DFT results

crystal; system; method; remark; nuclear quadrupole coupling constant C_Q of ⁷¹Ga [MHz]
amorphous InGaZnO4; "Ga atom (bonded to 4 O; 3.37 Å from the defect) (the higher in coupling of 2 such) at interstitial H (charge -1; as a hydroxyl; nearest metals Ga at 2.5 Å, Ga at 2.5 Å, Zn at 2.6 Å, Zn at 3.0 Å and In at 3.3 Å)"; HSE06 on r²SCAN geometries; "such values missed their lab check; a learned potential made the glass; it may ionize in a larger cell; metals trap two of the electrons, and in HSE06 such forms are almost never as stable as charge +1; includes a lasting rearrangement of the glass"; 23.8